DFT results

wurtzite gallium mononitride, Mn_Ga–V_N complex, charge +3, spin 2, about Cs symmetry, nucleus: Ga with 4 N at 1.92 to 1.99 Å, 3.13 Å from the atom with the most spin, mean of 2 alike / r2SCAN on HSE06 geometries / site spin magnetisation (Voronoi-cell integration) 0.003 electrons
reaction CuI* + Al* → AlI* + Cu* on Cu(111) / harmonic transition-state theory on RPBE//rev-vdW-DF2 (remark: the saddle is only one stage's, and another may be higher; a lower minimum lies just before the saddle; DFT didn't follow the whole path) / log10 of the forward rate constant in s⁻¹ at 200 °C, per site at unit coverages 13.0 / log10 of the forward rate constant in s⁻¹ at 300 °C, per site at unit coverages 13.1 / log10 of the forward rate constant in s⁻¹ at 400 °C, per site at unit coverages 13.1
amorphous gallium zinc oxide with an atomic Ga:Zn ratio of 1:1, Zn atom (bonded to 4 O; 3.76 Å from the defect) at an O vacancy (charge 0; the missing O was bonded to 3 Ga; nearest metals Ga at 1.5 Å, Ga at 1.9 Å, Ga at 2.1 Å, Zn at 3.2 Å and Zn at 3.6 Å) / r2SCAN (remark: not checked against measurements; a learned potential made the glass; includes a lasting rearrangement of the glass; with the core hole its sign may differ) / initial-state chemical shift of the Zn 1s binding energy from its mean in the defect-free film 0.26 eV / initial-state ΔBE(Zn 1s) vs. the same atom without the defect 0.17 eV
H-covered diamond(111), neutral N atom on C's site, lateral cell size 0.88 nm² / r2SCAN+rVV10 (remark: a carrier lies partly on the slab's underside; includes a rearrangement of the surface) / change in the cell's outward dipole (with N in the second atomic layer, from the slab with N in the eighth atomic layer) -0.08 e Å / change in the cell's outward dipole (with N in the third atomic layer, from the slab with N in the eighth atomic layer) -0.23 e Å
α-cristobalite SiO2(101) with single silanols (one OH per surface Si) at 4.9 per nm², reaction O-Si(OEt)3* + H2O → O-Si(OH)(OEt)2* + EtOH (co-reactant's ligand exchange; following O-H* + Si(OEt)4 → O-Si(OEt)3* + EtOH; the grafted Si is bonded to one O of the surface), lateral cell area of 1.63 nm² / transition-state theory on rev-vdW-DF2//r2SCAN+rVV10 (remark: r2SCAN+rVV10 missed its lab check on barriers; a higher saddle may lie on the way) / log10 of the gas-surface reaction rate in s⁻¹ per free site at a reactant gas pressure of 1 Torr and 100 °C -6.4 / log10 of the gas-surface reaction rate in s⁻¹ per free site at a reactant gas pressure of 1 Torr and 200 °C -4.9 / log10 of the gas-surface reaction rate in s⁻¹ per free site at a reactant gas pressure of 1 Torr and 300 °C -4.0 / log10 of the gas-surface reaction rate in s⁻¹ per free site at a reactant gas pressure of 1 Torr and 400 °C -3.3 / base-10 logarithm of the rate constant (s⁻¹) at 100 °C, with the adsorbed state as the initial state -3.9 / base-10 logarithm of the rate constant (s⁻¹) at 200 °C, with the adsorbed state as the initial state -0.7
zircon (ZrSiO4), H_i–H_i complex, charge -1, spin 1/2, about C1 symmetry, nucleus: H with 1 H at 0.74 Å and 2 Zr at 2.31 to 2.46 Å, part of the defect, 2.31 Å from the atom with the most spin / HSE06 (remark: this charge is never the stable one) / ¹H Fermi contact coupling -10.1 MHz / T(¹H) (A∥ = A_iso + 2T) 10.2 MHz / site spin magnetisation (Voronoi-cell integration) 0.070 electrons / s contribution to the site's PAW-sphere spin magnetisation -0.002 electrons / spin-up minus spin-down p occupation in the atom's PAW sphere 0.003 electrons
clean β-Ga2O3(010) surface, C atom (in C5H7O2; bonded to 3 H and C; one of 2 alike) of reacted acetylacetone (enol) (split into C5H7O2 (on Ga) and H (on O)), adsorbate coverage of 0.73 per nm² / r2SCAN ΔSCF on r2SCAN+rVV10 geometries (remark: not checked against measurements; the surface is metastable, as it has a lower form; other products may be lower) / core-level C 1s binding-energy shift relative to C bonded to 3 H and C in gaseous Hacac, a mean over 2 such atoms 0.03 eV / initial-state part of the C 1s shift (relative to C bonded to 3 H and C in gaseous Hacac, a mean over 2 such atoms) 1.18 eV / final-state (screening) part of the C 1s shift (relative to C bonded to 3 H and C in gaseous Hacac, a mean over 2 such atoms) -1.15 eV
Si-Si oxidation step for Si in HCl/H2O2/H2O solution (cluster model: SiH2F-SiH3), 1 mol dm⁻³ preassociated etchant, 3 further water molecules treated explicitly, oxidation in one elementary step / ωB97M-V/SMD//B3LYP-D4 (remark: this method missed its lab check) / Gibbs energy change ΔG for forming the prereaction complex from the separated reactants at 25 °C 18.6 kJ/mol / activation Gibbs energy ΔG‡ with respect to separated reactants, 3 Si–O bonds forming as Si–Si and O–O bonds break, with 2 H transfers, 25 °C 93.5 kJ/mol / relative free energy of the product complex (PC) at 25 °C, with the sum of the isolated reactants set to zero -522.6 kJ/mol
amorphous In-Ga-Zn oxide (In:Ga:Zn = 4:1:1), In atom (bonded to 5 O; 2.87 Å from the defect) at interstitial H (charge +1; as a hydroxyl; nearest metals Zn at 2.4 Å, Ga at 2.5 Å, In at 2.6 Å, In at 2.8 Å and In at 2.9 Å) / r2SCAN (remark: not checked against measurements; a learned potential made the glass; without the cell's charged background, about 0.2 eV higher per unit of positive charge; with the core hole its sign may differ) / initial-state chemical shift of the In 1s binding energy from its mean in the defect-free film 0.14 eV / initial-state ΔBE(In 1s) vs. the same atom without the defect 0.08 eV
zinc-blende InSb (space group F-43m), Ca on In's site / r2SCAN+rVV10 with HSE06 band edges (remark: an unsure finite-size correction; spin-orbit coupling matters here, and is left out; may be too deep; only probably shallow; this method missed its lab check) / transition level ε(-1/0) measured from the VBM 0.08 eV / transition level ε(-1/0) measured down from the CBM 0.28 eV
Ca and Ti co-doped wurtzite AlN (8.33% and 8.33% of cation sites, respectively), (0001)-oriented film at +2% biaxial strain, single Al40Ca4Ti4N48 special quasirandom structure, lowest unconstrained polarization-switching path found for 48 formula units / LDA (remark: not checked against measurements) / transition-state energy for polarization switching, relative to the initial polar state 64.6 meV per formula unit
4H-carborundum, Be_Si–Ga_Si complex, 4H polytype, charge 0, spin 1/2, on the hexagonal site of Si and the hexagonal site of Si, about C1 symmetry, nucleus: C with 1 Be at 1.83 Å, 2 Si at 1.84 to 1.86 Å and 1 Ga at 2.09 Å, 3.1 Å from the atom with the most spin / HSE06 (remark: not fully relaxed; probably depends on the cell's size) / ¹³C Fermi contact term a 6.30 MHz / anisotropic ¹³C HFC A_aniso (A∥ = A_iso + 2A_aniso) 7.84 MHz / site spin magnetisation (Voronoi-cell integration) 0.057 electrons / s contribution to the site's PAW-sphere spin magnetisation 0.002 electrons / spin-up minus spin-down p occupation in the atom's PAW sphere 0.036 electrons
the reaction Rh(MeCp)(chd)* → Rh(cyclo[C(CH2)CHCHCHCH])(chd)* + H* on Rh(100), chd: 1,3-cyclohexadiene / harmonic transition-state theory on RPBE//rev-vdW-DF2 / log₁₀ of the surface reaction probability per collision from the gas phase at 300 °C -9.0
niobium diboride (space group P6/mmm, hexagonal), Mn_i diffusion / optB86b-vdW on r2SCAN geometries (remark: not checked against measurements) / activation energy for migration in the [100] direction 1.59 eV / migration energy in the (001) plane 1.62 eV / 3D migration barrier 2.50 eV / formation energy of the highest transition state for Mn migration, referenced to bulk Mn 7.14 eV / energy of the true interstitial relative to the lowest-energy configuration, in which it occupies a host site 1.56 eV / E_m for the direct interstitial mechanism, solute never residing on a host site 0.07 eV
the intermediate in the aqueous cleavage of the Si-Si bond of Si(OH)3-SiH2CH3 (a cluster model of carbon-doped silicon) by HF2⁻, 3 further explicit waters, etchant at 1 mol/L, associative path; at this point: adduct / ωB97M-V/SMD//B3LYP-D4 / Si-Si Wiberg bond order (bond to the leaving group) 0.88 / charge of the central Si in Knizia's intrinsic atomic orbital scheme 1.52 e / IAO charge q(Si) of the leaving atom 0.53 e / Wiberg bond index of the newly formed Si–F bond 0.42
Au (space group Fm-3m), Mg on Au's site at the coherent twin boundary on (111), relative to its site in the bulk / PBEsol on rescaled r2SCAN geometries (VASP) (remark: not checked against measurements) / site energy ΔE in a hexagonal (ABA) stacking environment, 0.0 Å from the central plane of the planar defect -0.007 eV / site energy at 2.4 Å from the fault center (cubic stacking) -0.012 eV